Computed values

crystal	case	method	remark	activation barrier relative to the adsorbed reactant [eV]
the reaction RhCp(CO)2* → Rh(cyclo[CCHCHCHCH])(CO)2* + H* on Rh(211) precovered with 11.2 H per nm²	1.78 nm² cell	optB88-vdW//rev-vdW-DF2	the same calculation in rev-vdW-DF2 missed its lab check on clean surfaces' barriers; an adsorbate's ring lies on the surface, and has nearly left its metal; the barrier may be too low, as DFT didn't follow the whole path; DFT didn't follow the whole path; the saddle is mainly another motion than the bond's breaking	0.74
Ir(acac)(CO)2* → Ir(CH3C(O)CC(CH3)O)(CO)2* + H* on Ir(211) with an O precoverage of 7.7 per nm²	1.82 nm² cell, acac: acetylacetonate	r2SCAN+rVV10//rev-vdW-DF2	the same calculation in rev-vdW-DF2 missed its lab check on clean surfaces' barriers; an adsorbed state may be short-lived; it may split as it lands	1.34